cubic F$_{8}$Rb$_{6}$Sr (Fm$\bar{3}$m, cubic) by a learned potential, Reuss's bound at 300 K, on a structure that the potential relaxed and DFT didn't -> MLFF Reuss bound on the bulk modulus at T = 300 K 24.7 GPa
HgCdAsBr (Pmc21) by DFT-HSE06 -> calculated E$_{gap}$ 2.04 eV
monoclinic ordered CuGaTe$_{1.5}$Se$_{0.5}$ (C2, monoclinic) by r²SCAN+rVV10 -> volume 25.5 A^3/atom
AgGa3Te5 (R3) by DFT-HSE06 -> calculated E$_{g}$^dir 1.59 eV
monoclinic O$_{6}$Pt$_{2}$Ti (C2/m, monoclinic) by DFT-r2SCAN -> volume 11.2 A^3/atom
tetragonal MnO (I$\bar{4}$m2, tetragonal) by DFT-r2SCAN -> density ρ 4.61 g cm⁻³, energy relative to competing phases -91 meV per atom, cohesive energy 4.94 eV per atom [expt.: MnO (Fm-3m): cohesive energy = 915.1 kJ/mol, or 4.742 eV per atom (298.15 K, atomisation enthalpy at 298 K); MnO (manganosite, Fm-3m): density = 5.36 g/cm³ (specific gravity of mineral)]
Si7C8P (F-43m) by DFT-r2SCAN -> lowest principal plasma energy 4.04 eV, plasma frequency anisotropy ω$_{p}$,mid/ω$_{p}$,max along the principal axes 1, solar-weighted absorptance of a planar surface 62 %, daylight transmittance at a film thickness of 10 nm 87 %, −ε′/ε″ (633 nm) 0.00, reflectance at 633 nm 13 %
wurtzite CdTe (P6$_{3}$mc, hexagonal), temperature: 300 by Boltzmann equation in r²SCAN -> κ$_{l}$,avg (300 K, phonon BTE, r2SCAN) 4.77 W m-1 K-1, 300 K lattice thermal conductivity (LTC) in the lowest-κ direction from r2SCAN Boltzmann transport calculations 4.61 W m-1 K-1, max/min LTC anisotropy at 300 K (DFT-r2SCAN + BTE) 1.10, ⟨Γ/ω⟩ (phonon BTE, r2SCAN, 300 K) 2.64 %, r2SCAN BTE coherent share of κ$_{lat}$ at 300 K 1.07 % [expt.: CdTe (F-43m): thermal conductivity = 0.06 W/(cm K) (298 K, approximate value)]
monoclinic ordered Mg$_{0.25}$Cd$_{0.25}$Zn$_{0.5}$Sb (P2$_{1}$, monoclinic), temperature: 900, bands: hse06, carriers: holes, doping: 19 by derived from AMSET without the carriers' screening of phonons (r²SCAN's bands fitted to HSE06's, with spin-orbit coupling), and from the phonons' Boltzmann equation (r²SCAN) -> p-type zT_max at 900 K with κ$_{lat}$ extrapolated from 300 K 1.96
tetragonal S$_{2}$Si (I$\bar{4}$2d, tetragonal), (100) slab by DFT-r2SCAN -> surface formation energy 0.31 J/m2
tetragonal HfO$_{4}$Sn (P$\bar{4}$2$_{1}$m, tetragonal) by DFT-r2SCAN -> density ρ 8.09 g cm⁻³, energy relative to competing phases 50 meV per atom, cohesive energy 6.28 eV per atom
orthorhombic GeIrP (Pmn2$_{1}$, orthorhombic) by G0W0 from r²SCAN (with r²SCAN's spin-orbit coupling added) -> smallest direct bandgap in single-shot GW (G₀W₀) with spin–orbit effects 0.98 eV, calculated E$_{g}$,dir − E$_{g}$ (G0W0+SOC) 0.60 eV
tetragonal AsSiTa (P4/nmm, tetragonal), spin-orbit: if heavy by Ziman's formula (on r²SCAN's electron-phonon coupling, with PBEsol's spin-orbit correction) -> relative increase in electron-phonon resistivity with temperature at 300 K in r²SCAN (spin-orbit correction included, if any) 0.378 % per K
InAs (Pbam), temperature: 300, grain: 50 by r²SCAN+rVV10 -> lattice contribution to the c-axis thermal conductivity at 300 K from Boltzmann transport theory at the r2SCAN level 11.79 W m-1 K-1, lattice thermal conductivity relative to bulk for a grain size of 50 nm at 300 K (dispersion-corrected r2SCAN) 36 % [expt.: InAs (zincblende, F-43m): thermal conductivity = 27 W/(m K) (298 K)]
rhombohedral LuSbTe$_{3}$ (R$\bar{3}$m, rhombohedral), temperature: 300 by r²SCAN+rVV10 -> isotopically pure average lattice thermal conductivity at 300 K (r2SCAN, BTE) 1.90 W m-1 K-1, four-phonon scattering rate of heat-carrying phonons normalized to their total rate at 300 K (Boltzmann equation, r2SCAN functional) 8.1 %, phonon MFP at 50% of cumulative κ$_{L}$ at 300 K from the Boltzmann transport equation with r2SCAN 29.4 nm
trigonal O$_{2}$TeY$_{2}$ (P$\bar{3}$m1, trigonal) by DFT-r2SCAN (remark: without LO-TO splitting) -> ω$_{max}$(Γ) 455 cm⁻¹
monoclinic Co$_{3}$Mn$_{7}$O$_{11}$ (P2$_{1}$, monoclinic), temperature: 300 by Boltzmann equation in PET-OMat, on a structure that the potential relaxed and DFT didn't -> largest eigenvalue of the κ$_{l}$ tensor at 300 K (MLIP + BTE) 3.17 W m-1 K-1, LTC in the most thermally resistive direction at 300 K from the phonon Boltzmann equation with MLIP force constants 2.12 W m-1 K-1, lattice thermal conductivity anisotropy ratio κ$_{max}$/κ$_{min}$ at 300 K (BTE, machine-learned potential) 1.50, average phonon linewidth as a percentage of frequency at 300 K from a BTE calculation with a machine learning potential (MLP) 3.19 %, off-diagonal share of the lattice thermal conductivity at 300 K in an MLIP-based BTE calculation 24.55 %, τ$_{4ph}$⁻¹/τ$_{tot}$⁻¹ for heat-carrying phonons at T = 300 K (machine-learned potential, Boltzmann equation) 11.1 %
rambergite (MnS) by r²SCAN+rVV10 -> density ρ 3.43 g cm⁻³, energy relative to competing phases -62 meV per atom, cohesive energy 4.37 eV per atom [expt.: density = 3.248 g/cm³ (wurtzite); MnS (Fm-3m): cohesive energy = 773.7 kJ/mol (enthalpy of atomisation at 298 K)]
rhombohedral As$_{2}$GeSe$_{2}$Te$_{2}$ (R$\bar{3}$m, rhombohedral) by r²SCAN+D4 -> enthalpy of formation -0.08 eV per atom
hexagonal BeCZr (P6$_{3}$/mmc, hexagonal), spin-orbit: if heavy by phonons alone in r²SCAN, at 300 K -> phonon contribution to the electrical resistivity at 300 K 7.32 μΩ-cm, electron mean free path λ at 300 K (r2SCAN, with any SOC correction) 31.6 nm
tetragonal ordered BeSe$_{0.5}$S$_{0.5}$ (P$\bar{4}$m2, tetragonal) by DFT-r2SCAN -> volume 15.8 A^3/atom
HfPd2Ag3 (P4/mmm) by DFT-r2SCAN -> calculated E$_{gap}$ 0.00 eV
monoclinic LaN$_{4}$O$_{2}$P$_{2}$Sc (C2/c, monoclinic), (010) slab by DFT-r2SCAN -> ionisation energy 4.86 eV
LiGaAl3P3Se2 (Cmc2_1) by r²SCANh -> calculated E$_{gap}$ 2.83 eV